CuTbBaTeS2 in Pnma, No. 62 | DFT (r2SCAN) | density ρ 5.98 g/cm3 | energy above the convex hull of competing phases 20 meV/atom
Ir7N2 in P-3m1, No. 164 | r2SCAN+rVV10 | density ρ 19.83 g/cm3 | energy above the convex hull of competing phases 292 meV/atom | cohesive energy 6.69 eV per atom | total DOS at the Fermi energy 0.75 per eV per atom
Pt9Rh24Ta7 in P-6m2, No. 187, nonmagnetic calculation | DFT (r2SCAN) | density ρ 15.63 g/cm3 | cohesive energy 6.40 eV per atom | total DOS at the Fermi energy 0.926 per eV per atom
yttrium iodide in R-3, No. 148 | r2SCAN+rVV10 | density ρ 4.62 g/cm3 | energy above the convex hull of competing phases -213 meV/atom | cohesive energy 3.80 eV per atom [expt.: density 4.62 g/cm³ (trigonal), cohesive energy 3.46 eV per atom (heats of formation)]
L12 Rh3Nb | DFT (r2SCAN) | density ρ 11.54 g/cm3 | energy above the convex hull of competing phases 7 meV/atom | cohesive energy 6.26 eV per atom | total DOS at the Fermi energy 0.50 per eV per atom
HoReB4 in Pbam | DFT (r2SCAN) | density ρ 10.66 g/cm3 | energy above the convex hull of competing phases -9 meV/atom | total DOS at the Fermi energy 0.25 per eV per atom
GdNaGe38Se32S8 in P1, No. 1 | DFT (r2SCAN) | density ρ 4.78 g/cm3 | energy above the convex hull of competing phases 87 meV/atom | cohesive energy 3.47 eV per atom
InCs7As8S16 in P1, No. 1 | r2SCAN+rVV10 | density ρ 3.74 g/cm3 | energy above the convex hull of competing phases 48 meV/atom | cohesive energy 3.30 eV per atom
Ga2InNa3O6 in C2/m, No. 12 | r2SCAN+rVV10 | density ρ 5.36 g/cm3 | energy above the convex hull of competing phases 22 meV/atom | cohesive energy 4.46 eV per atom
AgYBa2O3Te in P-421m, No. 113 | SCAN | density ρ 6.29 g/cm3
Sb2P3N7 in P-421m, No. 113 | r2SCAN+rVV10 | density ρ 5.15 g/cm3 | cohesive energy 4.35 eV per atom
AlTi6O3 in I4mm | DFT (r2SCAN) | density ρ 4.81 g/cm3 | energy above the convex hull of competing phases 86 meV/atom | cohesive energy 5.79 eV per atom | total DOS at the Fermi energy 0.42 per eV per atom